Relaxed structures from a DFT study of Sc on Al's site next to a vacancy of Al in AlN (P63mc)

They can include metastable forms and reference structures, such as a clean host or a free molecule. Learned potentials proposed many of the starting structures, and made any amorphous part.

A periodic cell (Al148N150Sc, charge -1, net moment 2 μB), relaxed in HSE06:
299
Lattice="15.5237 0 0 -7.7618 13.4439 0 0 0 14.9044" pbc="T T T"
Al -0.001 1.793 0.001
Al 3.104 1.792 0
Al 6.209 1.792 0.001
Al 9.312 1.792 0.003
Al 12.418 1.793 0
Al 4.656 4.482 0.001
Al 7.761 4.481 0.004
Al 10.866 4.483 0.001
Al -0.001 7.181 0.007
Al 6.208 7.169 0.003
Al 9.315 7.17 0.001
Al -1.544 9.853 0.007
Al 1.537 9.851 0.003
Al 7.762 9.858 0
Al -6.21 12.547 0.001
Al 6.209 12.548 0.003
N -0.002 1.789 1.898
N 3.102 1.791 1.896
N 6.207 1.792 1.898
N 9.311 1.789 1.901
N 12.417 1.789 1.896
N -1.556 4.473 1.887
N 1.55 4.473 1.889
N 4.655 4.48 1.898
N 7.76 4.48 1.901
N 10.863 4.479 1.897
N -3.112 7.166 1.887
N -0.001 7.171 1.902
N 3.103 7.164 1.876
N 6.205 7.17 1.901
N 9.31 7.168 1.897
N 1.535 9.849 1.914
N -4.667 9.861 1.887
N -1.552 9.858 1.902
N 4.656 9.863 1.881
N 7.757 9.859 1.896
N -6.214 12.548 1.898
N -0.007 12.55 1.876
N 3.107 12.545 1.881
N 6.207 12.547 1.9
N -3.113 12.55 1.889
Al 3.092 8.963 2.444
Al 1.546 11.641 2.444
Al 1.55 0.895 2.484
Al 4.654 0.895 2.482
Al 7.758 0.888 2.486
Al 10.865 0.889 2.484
Al 13.969 0.895 2.485
Al -0.004 3.584 2.482
Al 3.102 3.584 2.482
Al 6.207 3.584 2.485
Al 9.312 3.582 2.487
Al 12.417 3.582 2.482
Al -1.557 6.27 2.478
Al 1.551 6.27 2.471
Al 4.648 6.275 2.486
Al 7.758 6.274 2.487
Al 10.865 6.273 2.486
Al -3.111 8.961 2.478
Al 6.202 8.965 2.484
Al 9.31 8.962 2.482
Al -4.66 11.649 2.482
Al 4.652 11.649 2.482
Al 7.76 11.65 2.485
Al -1.557 11.652 2.471
Al -0.009 8.957 2.611
N 3.322 8.842 4.311
N 1.557 11.901 4.311
N 1.55 0.895 4.382
N 4.651 0.901 4.378
N 7.751 0.901 4.385
N 10.872 0.903 4.38
N 13.971 0.896 4.384
N -0.004 3.574 4.38
N 3.106 3.578 4.378
N 6.208 3.584 4.382
N 9.309 3.581 4.384
N 12.406 3.571 4.376
N -1.594 6.216 4.36
N 1.558 6.244 4.358
N 4.656 6.262 4.385
N 7.755 6.272 4.384
N 10.854 6.267 4.381
N -0.165 8.868 4.449
N -3.176 8.956 4.36
N 6.218 8.964 4.38
N 9.296 8.959 4.376
N -4.669 11.654 4.38
N -1.576 11.672 4.358
N 4.666 11.657 4.385
N 7.761 11.652 4.384
Al -0.028 7.115 4.926
Al -1.614 9.863 4.926
Al 0 1.789 4.971
Al 3.102 1.791 4.969
Al 6.201 1.795 4.97
Al 9.312 1.786 4.971
Al 12.42 1.794 4.973
Al -1.566 4.459 4.97
Al 1.549 4.467 4.968
Al 4.655 4.473 4.97
Al 7.76 4.48 4.969
Al 10.864 4.478 4.967
Al 3.08 7.124 4.999
Al -3.105 7.17 4.954
Al 6.202 7.172 4.971
Al 9.31 7.17 4.967
Al -4.684 9.859 4.97
Al 4.696 9.889 5.012
Al 7.763 9.859 4.973
Al -6.213 12.549 4.971
Al -0.052 12.549 4.999
Al -3.119 12.552 4.968
Al 3.15 12.566 5.012
Al 6.218 12.553 4.976
N 0.012 6.976 6.805
N -1.714 9.967 6.805
N 0.001 1.787 6.868
N 3.103 1.792 6.867
N 6.208 1.799 6.869
N 9.315 1.798 6.871
N 12.425 1.8 6.87
N -1.567 4.445 6.867
N 1.571 4.441 6.865
N 4.661 4.478 6.869
N 7.762 4.482 6.867
N 10.865 4.481 6.868
N -3.102 7.172 6.859
N 3.11 7.162 6.882
N 6.215 7.168 6.871
N 9.313 7.169 6.868
N -4.696 9.865 6.867
N 4.728 9.87 6.885
N 7.771 9.861 6.87
N -6.214 12.552 6.868
N -3.13 12.585 6.865
N -0.005 12.557 6.882
N 3.149 12.604 6.885
N 6.218 12.553 6.873
N 1.77 9.985 6.962
Sc 0.078 9.008 7.145
Al -1.555 6.241 7.441
Al 10.872 6.277 7.447
Al -3.135 8.977 7.441
Al 1.553 0.897 7.454
Al 4.652 0.91 7.458
Al 7.761 0.903 7.46
Al 10.877 0.924 7.469
Al 13.973 0.899 7.456
Al 0.001 3.58 7.45
Al 3.114 3.574 7.458
Al 6.212 3.587 7.456
Al 9.314 3.589 7.454
Al 12.414 3.581 7.459
Al 1.565 6.229 7.455
Al 4.662 6.271 7.46
Al 7.765 6.272 7.454
Al 3.166 8.982 7.459
Al 6.239 8.958 7.469
Al 9.308 8.961 7.459
Al -4.661 11.655 7.45
Al -1.585 11.685 7.455
Al 1.6 11.695 7.459
Al 4.665 11.656 7.473
Al 7.765 11.652 7.456
N -1.554 6.268 9.343
N 10.868 6.275 9.348
N -3.111 8.964 9.343
N 1.554 0.898 9.353
N 4.657 0.903 9.357
N 7.761 0.909 9.357
N 10.873 0.913 9.365
N 13.973 0.899 9.355
N 0.002 3.584 9.351
N 3.11 3.582 9.357
N 6.213 3.587 9.354
N 9.315 3.59 9.353
N 12.419 3.587 9.357
N 1.562 6.264 9.353
N 4.667 6.267 9.357
N 7.766 6.273 9.353
N 3.147 8.948 9.373
N 0.002 8.964 9.351
N 6.227 8.96 9.365
N 9.316 8.962 9.357
N -4.657 11.654 9.351
N -1.556 11.665 9.353
N 1.561 11.696 9.373
N 4.664 11.656 9.368
N 7.765 11.652 9.355
Al 0.002 1.795 9.938
Al 3.105 1.793 9.942
Al 6.209 1.796 9.941
Al 9.315 1.798 9.942
Al 12.424 1.799 9.946
Al -1.549 4.486 9.935
Al 1.554 4.481 9.939
Al 4.66 4.48 9.941
Al 7.764 4.483 9.94
Al 10.868 4.486 9.937
Al -3.098 7.174 9.927
Al 0.003 7.187 9.909
Al 3.111 7.168 9.939
Al 6.214 7.168 9.942
Al 9.318 7.17 9.937
Al -4.652 9.86 9.935
Al -1.537 9.854 9.909
Al 1.56 9.863 9.867
Al 4.67 9.858 9.949
Al 7.77 9.86 9.946
Al -6.207 12.549 9.938
Al -3.105 12.55 9.939
Al 0.001 12.554 9.939
Al 3.11 12.56 9.949
Al 6.215 12.551 9.942
N 0.001 1.793 11.835
N 3.104 1.793 11.839
N 6.209 1.796 11.838
N 9.314 1.797 11.839
N 12.423 1.796 11.841
N -1.551 4.482 11.835
N 1.554 4.478 11.836
N 4.659 4.48 11.838
N 7.763 4.482 11.838
N 10.866 4.483 11.836
N -3.103 7.171 11.829
N 0.001 7.165 11.821
N 3.107 7.165 11.841
N 6.213 7.169 11.839
N 9.315 7.169 11.836
N -4.657 9.86 11.835
N -1.556 9.863 11.821
N 1.561 9.864 11.806
N 4.667 9.862 11.846
N 7.766 9.861 11.841
N -6.209 12.549 11.835
N -3.107 12.551 11.836
N -0.003 12.553 11.841
N 3.112 12.555 11.846
N 6.216 12.552 11.839
Al 1.553 0.897 12.422
Al 4.658 0.897 12.422
Al 7.762 0.898 12.421
Al 10.868 0.901 12.424
Al 13.974 0.898 12.424
Al 0 3.586 12.419
Al 3.105 3.586 12.422
Al 6.21 3.586 12.424
Al 9.315 3.587 12.424
Al 12.421 3.589 12.421
Al -1.546 6.279 12.414
Al 1.547 6.276 12.414
Al 4.658 6.274 12.421
Al 7.764 6.274 12.424
Al 10.871 6.277 12.418
Al -3.097 8.966 12.414
Al 0.007 8.967 12.386
Al 3.099 8.968 12.406
Al 6.214 8.962 12.424
Al 9.318 8.962 12.421
Al -1.554 11.647 12.414
Al 1.554 11.644 12.406
Al -4.657 11.652 12.419
Al 4.662 11.654 12.421
Al 7.764 11.653 12.424
N 1.551 0.896 14.319
N 4.657 0.897 14.318
N 7.761 0.9 14.316
N 10.865 0.9 14.319
N 13.971 0.896 14.321
N -0.001 3.582 14.314
N 3.105 3.585 14.318
N 6.209 3.585 14.321
N 9.313 3.586 14.321
N 12.417 3.585 14.317
N -1.551 6.275 14.314
N 1.547 6.272 14.313
N 4.66 6.272 14.316
N 7.761 6.273 14.321
N 10.865 6.273 14.315
N -3.104 8.963 14.314
N -0.001 8.962 14.295
N 3.099 8.965 14.314
N 6.211 8.96 14.319
N 9.313 8.961 14.317
N -1.557 11.648 14.313
N 1.551 11.646 14.314
N -4.66 11.652 14.314
N 4.661 11.654 14.315
N 7.762 11.652 14.321
Al -1.552 4.483 14.899
Al 1.549 4.482 14.9
Al -3.104 7.171 14.899
Al 3.101 7.168 14.889
Al -4.656 9.859 14.899
Al 4.655 9.86 14.892
Al -3.106 12.545 14.9
Al -0.004 12.547 14.889
Al 3.104 12.546 14.892

A periodic cell (Al148N150Sc, charge -2, net moment 1 μB), relaxed in HSE06:
299
Lattice="15.5237 0 0 -7.7618 13.4439 0 0 0 14.9044" pbc="T T T"
Al -0.001 1.794 0.004
Al 3.104 1.795 0.002
Al 6.209 1.793 0.004
Al 9.313 1.792 0.006
Al 12.419 1.792 0.003
Al 4.655 4.488 0.005
Al 7.76 4.483 0.007
Al 10.867 4.483 0.004
Al 0.003 7.185 0.007
Al 6.204 7.172 0.007
Al 9.313 7.171 0.003
Al 1.546 9.844 0.007
Al -1.538 9.85 0.008
Al 7.757 9.857 0.003
Al -6.211 12.547 0.003
Al 6.207 12.545 0.004
N -0.002 1.791 1.899
N 3.102 1.792 1.896
N 6.209 1.792 1.9
N 9.312 1.789 1.903
N 12.418 1.789 1.898
N -1.555 4.473 1.889
N 1.55 4.473 1.889
N 4.657 4.481 1.898
N 7.761 4.48 1.902
N 10.863 4.479 1.899
N -3.111 7.166 1.889
N -0.001 7.174 1.902
N 3.102 7.162 1.867
N 6.205 7.17 1.901
N 9.311 7.168 1.899
N 1.54 9.844 1.904
N -4.666 9.861 1.888
N -1.55 9.857 1.902
N 4.66 9.868 1.87
N 7.758 9.859 1.895
N -6.213 12.548 1.899
N -0.004 12.549 1.873
N 3.109 12.545 1.876
N 6.21 12.549 1.899
N -3.113 12.551 1.891
Al 1.552 11.627 2.438
Al 1.551 0.896 2.486
Al 4.655 0.895 2.484
Al 7.76 0.885 2.486
Al 10.866 0.883 2.484
Al 13.97 0.893 2.488
Al 0 3.587 2.485
Al 3.103 3.588 2.484
Al 6.205 3.586 2.489
Al 9.312 3.582 2.491
Al 12.418 3.582 2.484
Al -1.552 6.273 2.481
Al 1.559 6.279 2.474
Al 4.641 6.285 2.5
Al 7.754 6.277 2.492
Al 10.865 6.274 2.489
Al -3.108 8.962 2.48
Al 3.104 8.96 2.543
Al 6.191 8.968 2.497
Al 9.308 8.964 2.485
Al -4.66 11.649 2.484
Al 4.652 11.64 2.483
Al 7.758 11.648 2.487
Al -1.553 11.65 2.47
Al 0.006 8.963 2.621
N 3.272 8.878 4.33
N 1.551 11.909 4.301
N 1.551 0.896 4.383
N 4.651 0.901 4.38
N 7.752 0.898 4.386
N 10.872 0.898 4.381
N 13.973 0.894 4.386
N -0.001 3.575 4.383
N 3.107 3.573 4.379
N 6.212 3.577 4.384
N 9.311 3.578 4.387
N 12.408 3.569 4.379
N -1.592 6.216 4.361
N 1.565 6.246 4.357
N 4.668 6.238 4.39
N 7.76 6.269 4.386
N 10.857 6.266 4.384
N -3.182 8.957 4.36
N 6.25 8.967 4.385
N 9.303 8.96 4.379
N -4.668 11.655 4.383
N -1.579 11.674 4.359
N 4.673 11.653 4.381
N 7.767 11.654 4.385
N -0.187 8.869 4.457
Al -0.014 7.118 4.926
Al -1.624 9.865 4.93
Al 0 1.79 4.972
Al 3.102 1.793 4.971
Al 6.203 1.793 4.972
Al 9.313 1.781 4.971
Al 12.42 1.788 4.972
Al -1.562 4.46 4.97
Al 1.558 4.48 4.967
Al 4.656 4.475 4.971
Al 7.759 4.48 4.969
Al 10.865 4.477 4.968
Al -3.1 7.172 4.955
Al 3.098 7.208 4.958
Al 6.194 7.177 4.962
Al 9.309 7.171 4.967
Al 4.642 9.833 4.965
Al -4.685 9.859 4.973
Al 7.764 9.859 4.974
Al -0.054 12.546 5.002
Al 3.156 12.549 5.005
Al 6.213 12.541 4.974
Al -6.214 12.55 4.973
Al -3.12 12.553 4.971
N 0.013 6.965 6.805
N -1.73 9.977 6.808
N 0 1.786 6.87
N 3.102 1.791 6.869
N 6.207 1.799 6.871
N 9.314 1.798 6.873
N 12.424 1.797 6.87
N -1.569 4.442 6.867
N 1.573 4.437 6.865
N 4.662 4.471 6.873
N 7.763 4.48 6.869
N 10.865 4.481 6.869
N -3.101 7.173 6.861
N 3.112 7.158 6.874
N 6.217 7.167 6.869
N 9.314 7.169 6.869
N -4.7 9.866 6.87
N 4.722 9.868 6.871
N 7.773 9.864 6.873
N -6.215 12.553 6.871
N -3.134 12.588 6.869
N -0.011 12.564 6.884
N 3.141 12.599 6.88
N 6.215 12.552 6.874
Sc 0.063 9.003 7.148
N 1.724 9.982 7.142
Al 0.003 3.581 7.448
Al -1.552 6.239 7.44
Al 1.574 6.233 7.443
Al 4.657 6.274 7.446
Al 10.872 6.278 7.447
Al -3.139 8.979 7.444
Al 3.162 8.977 7.441
Al 1.552 0.897 7.455
Al 4.65 0.912 7.46
Al 7.759 0.906 7.463
Al 10.877 0.918 7.466
Al 13.971 0.895 7.455
Al 3.114 3.575 7.457
Al 6.212 3.588 7.457
Al 9.313 3.589 7.454
Al 12.414 3.578 7.459
Al 7.762 6.274 7.451
Al 6.228 8.962 7.453
Al 9.304 8.961 7.46
Al 4.658 11.643 7.459
Al -4.663 11.655 7.452
Al -1.587 11.687 7.46
Al 1.589 11.71 7.489
Al 7.761 11.651 7.455
N -1.558 6.263 9.344
N 1.561 6.262 9.349
N 10.868 6.275 9.349
N -3.118 8.964 9.347
N 1.553 0.898 9.355
N 4.656 0.904 9.36
N 7.757 0.915 9.36
N 10.874 0.917 9.364
N 13.973 0.9 9.355
N 0.001 3.583 9.351
N 3.109 3.581 9.358
N 6.213 3.587 9.356
N 9.315 3.59 9.354
N 12.418 3.587 9.358
N 4.67 6.262 9.35
N 7.767 6.272 9.352
N 3.164 8.936 9.374
N -0.024 8.952 9.364
N 6.23 8.96 9.357
N 9.315 8.961 9.359
N -4.659 11.655 9.354
N -1.559 11.668 9.359
N 1.556 11.729 9.398
N 4.661 11.657 9.362
N 7.765 11.653 9.356
Al 1.559 9.864 9.787
Al 0.001 1.795 9.937
Al 3.104 1.794 9.944
Al 6.207 1.8 9.944
Al 9.315 1.798 9.942
Al 12.424 1.8 9.945
Al -1.55 4.485 9.936
Al 1.554 4.483 9.936
Al 4.66 4.482 9.937
Al 7.763 4.484 9.939
Al 10.868 4.486 9.938
Al -3.098 7.174 9.927
Al 0.002 7.183 9.908
Al 3.113 7.166 9.931
Al 6.212 7.17 9.933
Al 9.317 7.17 9.937
Al -4.656 9.86 9.938
Al -1.542 9.853 9.914
Al 4.67 9.855 9.941
Al 7.767 9.859 9.941
Al -6.209 12.549 9.938
Al 6.211 12.549 9.938
Al -3.107 12.551 9.942
Al -0.005 12.562 9.952
Al 3.113 12.565 9.955
N 0.001 1.793 11.836
N 3.104 1.793 11.84
N 6.208 1.797 11.841
N 9.314 1.798 11.84
N 12.423 1.797 11.842
N -1.552 4.481 11.836
N 1.553 4.476 11.834
N 4.659 4.479 11.836
N 7.763 4.483 11.839
N 10.866 4.483 11.837
N -3.104 7.171 11.831
N 0 7.161 11.82
N 3.107 7.16 11.834
N 6.213 7.169 11.833
N 9.315 7.169 11.836
N -4.658 9.861 11.837
N -1.561 9.866 11.825
N 1.56 9.865 11.774
N 4.671 9.864 11.839
N 7.766 9.861 11.839
N -6.21 12.55 11.837
N -3.11 12.553 11.839
N -0.009 12.557 11.849
N 3.116 12.559 11.85
N 6.216 12.553 11.835
Al 1.552 0.897 12.424
Al 4.657 0.898 12.424
Al 7.761 0.899 12.426
Al 10.868 0.9 12.426
Al 13.973 0.897 12.424
Al 0.001 3.587 12.42
Al 3.105 3.588 12.422
Al 6.209 3.588 12.426
Al 9.315 3.588 12.426
Al 12.421 3.589 12.423
Al -1.544 6.28 12.416
Al 1.549 6.277 12.413
Al 4.656 6.276 12.419
Al 7.761 6.276 12.424
Al 10.87 6.277 12.42
Al -3.097 8.966 12.418
Al 0.014 8.97 12.37
Al 3.094 8.971 12.385
Al 6.21 8.962 12.421
Al 9.316 8.963 12.422
Al -1.556 11.647 12.419
Al 1.554 11.636 12.391
Al -4.658 11.652 12.421
Al 4.663 11.652 12.419
Al 7.762 11.652 12.423
N 1.551 0.896 14.32
N 4.656 0.898 14.32
N 7.761 0.902 14.319
N 10.865 0.901 14.32
N 13.972 0.897 14.32
N -0.001 3.583 14.315
N 3.105 3.585 14.317
N 6.209 3.586 14.322
N 9.313 3.586 14.323
N 12.417 3.586 14.319
N -1.552 6.275 14.316
N 1.547 6.273 14.309
N 4.66 6.273 14.311
N 7.761 6.274 14.321
N 10.865 6.274 14.317
N -3.104 8.963 14.317
N 0.001 8.963 14.285
N 3.1 8.965 14.292
N 6.211 8.959 14.314
N 9.313 8.961 14.317
N -1.558 11.648 14.316
N 1.552 11.644 14.304
N -4.661 11.653 14.316
N 4.663 11.654 14.31
N 7.762 11.652 14.319
Al -1.55 4.484 14.902
Al 1.551 4.487 14.902
Al -3.103 7.171 14.902
Al 3.102 7.177 14.894
Al -4.656 9.858 14.902
Al 4.648 9.856 14.896
Al -3.106 12.545 14.903
Al 0.001 12.543 14.886
Al 3.105 12.541 14.888

A periodic cell (Al148N150Sc, charge -3), relaxed in HSE06:
299
Lattice="15.5237 0 0 -7.7618 13.4439 0 0 0 14.9044" pbc="T T T"
Al -0.003 1.792 0.005
Al 3.105 1.793 0.003
Al 6.213 1.789 0.007
Al 9.313 1.786 0.011
Al 12.414 1.788 0.006
Al -1.551 4.484 -0.001
Al 1.551 4.487 0
Al 4.656 4.487 0.007
Al 7.761 4.481 0.009
Al 10.866 4.481 0.006
Al -3.101 7.172 0
Al 0.005 7.193 0.01
Al 6.203 7.172 0.011
Al 9.313 7.17 0.006
Al -4.654 9.859 -0.001
Al -1.53 9.851 0.01
Al 1.546 9.855 0.016
Al 7.755 9.857 0.006
Al -6.212 12.545 0.005
Al -3.101 12.543 0
Al 6.202 12.543 0.006
N -0.002 1.79 1.9
N 3.102 1.791 1.897
N 6.208 1.792 1.898
N 9.312 1.789 1.904
N 12.417 1.789 1.896
N -1.554 4.473 1.889
N 1.55 4.471 1.89
N 4.656 4.48 1.898
N 7.761 4.481 1.904
N 10.863 4.479 1.901
N -3.111 7.166 1.89
N 0 7.177 1.907
N 3.102 7.162 1.865
N 6.205 7.17 1.904
N 9.311 7.168 1.901
N -4.665 9.861 1.889
N -1.546 9.856 1.907
N 1.54 9.852 1.906
N 4.658 9.866 1.87
N 7.758 9.859 1.896
N -6.213 12.547 1.9
N -0.009 12.549 1.865
N 3.112 12.545 1.87
N 6.211 12.549 1.898
N -3.115 12.551 1.89
Al 1.55 0.895 2.487
Al 4.658 0.895 2.486
Al 7.763 0.874 2.502
Al 10.861 0.872 2.499
Al 13.965 0.891 2.49
Al -0.001 3.586 2.487
Al 3.104 3.587 2.486
Al 6.205 3.583 2.492
Al 9.312 3.576 2.495
Al 12.418 3.579 2.487
Al -1.55 6.274 2.481
Al 1.56 6.28 2.474
Al 4.639 6.286 2.502
Al 7.753 6.276 2.495
Al 10.866 6.274 2.492
Al -3.103 8.964 2.481
Al 6.186 8.97 2.499
Al 9.308 8.965 2.487
Al -4.657 11.65 2.487
Al 4.642 11.642 2.486
Al 7.755 11.649 2.49
Al -1.543 11.655 2.474
Al 0.021 8.975 2.639
Al 3.094 8.967 2.552
Al 1.551 11.64 2.552
N 3.283 8.853 4.334
N 1.547 11.861 4.334
N 1.551 0.895 4.384
N 4.645 0.905 4.38
N 7.73 0.93 4.391
N 10.891 0.928 4.386
N 13.977 0.896 4.387
N 0 3.573 4.385
N 3.106 3.57 4.38
N 6.207 3.584 4.386
N 9.311 3.585 4.389
N 12.413 3.576 4.38
N -1.594 6.21 4.36
N 1.567 6.237 4.357
N 4.671 6.23 4.391
N 7.76 6.272 4.389
N 10.859 6.269 4.387
N -3.181 8.959 4.36
N 6.249 8.968 4.386
N 9.303 8.962 4.38
N -4.668 11.657 4.385
N -1.577 11.682 4.357
N 4.667 11.657 4.379
N 7.765 11.657 4.387
N -0.193 8.851 4.48
Al -0.016 7.103 4.924
Al -1.619 9.879 4.924
Al -0.001 1.787 4.973
Al 3.101 1.79 4.972
Al 6.2 1.797 4.973
Al 9.313 1.772 4.962
Al 12.421 1.791 4.973
Al -1.562 4.458 4.972
Al 1.558 4.475 4.968
Al 4.656 4.471 4.973
Al 7.758 4.479 4.969
Al 10.866 4.476 4.968
Al -3.096 7.175 4.954
Al 3.104 7.195 4.958
Al 6.191 7.179 4.962
Al 9.31 7.172 4.968
Al 4.63 9.842 4.958
Al -4.682 9.862 4.972
Al 7.762 9.861 4.973
Al -6.214 12.55 4.973
Al 0.021 12.534 4.958
Al 3.077 12.533 4.958
Al 6.197 12.541 4.972
Al -3.107 12.556 4.968
N 0.015 6.954 6.805
N -1.732 9.979 6.805
N 0.001 1.785 6.872
N 3.1 1.79 6.871
N 6.2 1.803 6.875
N 9.314 1.8 6.871
N 12.429 1.8 6.873
N -1.568 4.441 6.87
N 1.573 4.433 6.868
N 4.662 4.468 6.875
N 7.762 4.482 6.871
N 10.867 4.482 6.871
N 3.114 7.146 6.874
N -3.099 7.174 6.862
N 6.216 7.166 6.871
N 9.315 7.17 6.871
N -4.7 9.866 6.87
N 4.719 9.866 6.867
N 7.774 9.863 6.873
N -6.216 12.552 6.872
N -3.137 12.59 6.868
N -0.016 12.568 6.874
N 3.142 12.598 6.867
N 6.215 12.551 6.874
Sc 0.061 8.998 7.109
N 1.721 9.957 7.35
Al 7.757 0.901 7.449
Al 0.002 3.579 7.45
Al -1.551 6.237 7.444
Al 1.576 6.229 7.447
Al 4.659 6.267 7.449
Al 10.874 6.278 7.447
Al -3.136 8.982 7.444
Al 4.647 11.646 7.446
Al -4.661 11.656 7.45
Al -1.58 11.694 7.447
Al 1.551 0.896 7.456
Al 4.65 0.911 7.46
Al 10.877 0.911 7.451
Al 13.97 0.893 7.454
Al 3.114 3.572 7.46
Al 6.212 3.587 7.458
Al 9.314 3.585 7.451
Al 12.414 3.577 7.46
Al 7.762 6.273 7.451
Al 3.186 8.955 7.459
Al 6.227 8.964 7.451
Al 9.305 8.962 7.46
Al 1.587 11.726 7.459
Al 7.758 11.652 7.454
N -1.561 6.257 9.346
N -0.05 8.934 9.347
N -3.123 8.964 9.346
N 1.553 0.897 9.357
N 4.653 0.903 9.361
N 7.753 0.921 9.354
N 10.878 0.922 9.356
N 13.974 0.899 9.356
N 0.001 3.581 9.354
N 3.109 3.578 9.361
N 6.214 3.588 9.358
N 9.316 3.592 9.353
N 12.419 3.588 9.36
N 1.562 6.258 9.352
N 4.675 6.254 9.354
N 7.769 6.272 9.353
N 10.868 6.275 9.35
N 3.199 8.908 9.387
N 6.237 8.959 9.356
N 9.316 8.961 9.36
N -4.661 11.654 9.354
N -1.561 11.668 9.352
N 4.661 11.654 9.356
N 7.765 11.652 9.356
N 1.553 11.76 9.387
Al 1.564 9.865 9.631
Al 0 1.792 9.939
Al 3.104 1.792 9.945
Al 6.209 1.799 9.941
Al 9.315 1.795 9.934
Al 12.423 1.798 9.942
Al -1.551 4.483 9.938
Al 1.553 4.481 9.939
Al 4.662 4.478 9.941
Al 7.765 4.483 9.939
Al 10.868 4.485 9.937
Al -3.096 7.175 9.927
Al 0 7.183 9.907
Al 3.118 7.155 9.943
Al 6.212 7.17 9.934
Al 9.318 7.17 9.937
Al -4.655 9.86 9.938
Al -1.542 9.852 9.907
Al 4.677 9.855 9.945
Al 7.769 9.859 9.942
Al -6.21 12.548 9.939
Al -3.104 12.549 9.939
Al 6.207 12.546 9.934
Al -0.006 12.566 9.943
Al 3.111 12.567 9.945
N 1.56 9.863 11.735
N 0.001 1.792 11.837
N 3.103 1.792 11.842
N 6.207 1.797 11.839
N 9.314 1.797 11.834
N 12.423 1.797 11.84
N -1.552 4.48 11.838
N 1.553 4.474 11.837
N 4.66 4.477 11.839
N 7.763 4.482 11.839
N 10.866 4.483 11.837
N -3.104 7.171 11.832
N 0.001 7.158 11.82
N 3.108 7.153 11.841
N 6.214 7.168 11.834
N 9.316 7.169 11.837
N -4.658 9.86 11.838
N -1.562 9.866 11.82
N 4.676 9.865 11.84
N 7.768 9.86 11.84
N -6.21 12.549 11.837
N -3.111 12.552 11.837
N -0.013 12.559 11.841
N 3.119 12.561 11.84
N 6.217 12.552 11.833
Al 1.551 0.896 12.425
Al 4.659 0.896 12.424
Al 7.763 0.895 12.423
Al 10.866 0.896 12.424
Al 13.971 0.895 12.423
Al 0 3.585 12.422
Al 3.105 3.587 12.424
Al 6.21 3.585 12.428
Al 9.315 3.584 12.425
Al 12.42 3.587 12.424
Al -1.542 6.282 12.418
Al 1.548 6.277 12.416
Al 4.657 6.276 12.423
Al 7.761 6.275 12.425
Al 10.871 6.277 12.421
Al -3.093 8.967 12.418
Al 0.027 8.978 12.353
Al 3.082 8.978 12.367
Al 6.209 8.962 12.424
Al 9.317 8.963 12.424
Al -1.552 11.646 12.416
Al 1.554 11.624 12.367
Al -4.657 11.652 12.422
Al 4.659 11.652 12.419
Al 7.761 11.651 12.423
N 1.551 0.895 14.321
N 4.657 0.897 14.319
N 7.762 0.901 14.314
N 10.864 0.9 14.316
N 13.971 0.896 14.319
N -0.001 3.581 14.316
N 3.105 3.584 14.319
N 6.21 3.585 14.323
N 9.313 3.585 14.323
N 12.417 3.585 14.319
N -1.55 6.276 14.318
N 1.546 6.271 14.312
N 4.661 6.272 14.314
N 7.761 6.273 14.323
N 10.865 6.273 14.318
N -3.102 8.964 14.318
N 0.004 8.965 14.277
N 3.097 8.967 14.283
N 6.212 8.959 14.316
N 9.313 8.961 14.319
N -1.558 11.647 14.312
N 1.552 11.643 14.283
N -4.661 11.653 14.316
N 4.662 11.654 14.306
N 7.761 11.652 14.319
Al 3.1 7.183 14.893
Al 4.642 9.857 14.896
Al 0.009 12.537 14.893
Al 3.095 12.536 14.896
